nitrogen-substituted HfO2 in the antipolar orthorhombic Pbca structure (3.12% of anion sites substituted, compensating vacancies on 1.56% of oxygen sites), clamping: polar-phase (001) plane at 0% biaxial strain, orientation: lowest in energy for this phase, cell: Hf32O61N2; r²SCAN+rVV10; effective coordination number of Hf 6.8; mean bond length of Hf 2.136 Å; effective coordination number of O 3.4; mean bond length of O 2.135 Å; effective coordination number of N 3.8; mean bond length of N 2.117 Å
monoclinic (P21/c) HfO2 with Se on 3.12% of the anion sites, fully relaxed Hf32O62Se2 supercell; r²SCAN+rVV10; effective coordination number of Hf 6.6; mean bond length of Hf 2.137 Å; effective coordination number of O 3.4; mean bond length of O 2.135 Å; effective coordination number of Se 3.4; mean bond length of Se 2.562 Å